1. Cr$_3$Hf$_2$ZrN$_6$ (chromium hafnium zirconium nitride) in Amm2, at 4 GPa: PBEsol (remark: doubtful) density of electronic states g(E) within roughly 0.4 eV on either side of the Fermi level 0.563 states/eV per atom